Within transition-state theory on HSE06-D3(BJ)//r2SCAN+rVV10, the reaction O-WF5* + AlEt3 → O-WEtF4* + AlEt2F (ligand swap with a co-reactant; following O-H* + WF6 → O-WF5* + HF; the grafted W is bonded to one O of the surface) on silanol-terminated SiO₂(101) in the α-cristobalite structure, αOH = 4.9 OH/nm² (single silanols only) (1.63 nm² cell) (remark: not checked against measurements; the products lie above the transition state) is found to have a log10 of the rate constant in s⁻¹ from the adsorbed state at 100 °C of 3.3, a log10 of the rate constant in s⁻¹ from the adsorbed state at 200 °C of 5.1, a log10 of the rate constant in s⁻¹ from the adsorbed state at 300 °C of 6.3 and a log10 of the rate constant in s⁻¹ from the adsorbed state at 400 °C of 7.1. Within transition-state theory on r2SCAN+rVV10, the etch step (*N)2(*NH)SiF + HF(g) + NH3(g) → (*N)(*NH)SiF2 + *NH + NH3(g) (HF breaking the Si-N back bond (to *N), with NH3 as the proton's relay) on β-Si₃N₄(0001) surface with 6.0 F atoms and 6.0 NH groups per nm² (1.50 nm² cell) (remark: this method missed its lab check on barriers) is found to have a log10 of the rate constant in s⁻¹ for reaction from the adsorbed state at 25 °C of -8.8, a log10 of the rate constant in s⁻¹ for reaction from the adsorbed state at 250 °C of 0.1 and a log10 of the rate constant in s⁻¹ for reaction from the adsorbed state at 600 °C of 4.8. The reaction BCl* → B* + Cl* (decomposition of an adsorbed fragment; the group's Cl moves to a surface Si atom that is two bonds from its site) bridging the two atoms of one dimer (Si and Si) on otherwise clean 2×1 surface of fully strained Si₀.₅Ge₀.₅(001) on Si, in-plane strain −2.0% (2.36 nm² cell) was studied in transition-state theory on r2SCAN+rVV10 (remark: this method missed its lab check on barriers; may be too high, as neighbouring dimers tilt alike at a saddle; one random arrangement of the alloy), where its base-10 logarithm of the barrier-crossing rate constant in s⁻¹ at 400 °C equals 4.5, its base-10 logarithm of the barrier-crossing rate constant in s⁻¹ at 600 °C equals 6.3, its base-10 logarithm of the barrier-crossing rate constant in s⁻¹ at 800 °C equals 7.5 and its base-10 logarithm of the barrier-crossing rate constant in s⁻¹ at 1000 °C equals 8.3. The etch step (*Ge)GeCl3 + HF(g) + H2O(g) → *GeH + GeCl3F(g) + H2O(g) (HF breaking the last Ge-Ge back bond, with H2O as the proton's relay) on Ge(111), with one H on each top Ge atom (1.25 nm² cell) was studied in transition-state theory on HSE06-D3(BJ)//r2SCAN+rVV10 (remark: r2SCAN+rVV10 missed its lab check on barriers), where its log10 of the rate constant in s⁻¹ for reaction from the adsorbed state at 25 °C equals -31.8, its log10 of the rate constant in s⁻¹ for reaction from the adsorbed state at 250 °C equals -13.2 and its log10 of the rate constant in s⁻¹ for reaction from the adsorbed state at 600 °C equals -3.2. The reaction O-H* + O-SiH2(NEt2)* → (O)2SiH2* + HNEt2 (later ligand exchange; following O-H* + SiH2(NEt2)2 → O-SiH2(NEt2)* + HNEt2; the grafted Si is bonded to one O of the surface) on Si(100)-(2×1), with one OH and one H on each dimer, and every OH on the same side of the row (1.18 nm² cell) was studied in transition-state theory on r2SCAN+rVV10 (remark: this method missed its lab check on barriers; may be largely strain), where its common logarithm of the barrier-crossing rate coefficient in s⁻¹ at 100 °C equals 1.2, its common logarithm of the barrier-crossing rate coefficient in s⁻¹ at 200 °C equals 3.5, its common logarithm of the barrier-crossing rate coefficient in s⁻¹ at 300 °C equals 5.1 and its common logarithm of the barrier-crossing rate coefficient in s⁻¹ at 400 °C equals 6.2.